First-principles data

ordered Ge0.125Si0.875 (Pm, monoclinic) by GFN1-xTB (tight binding) => theoretical direct band gap 0.407 eV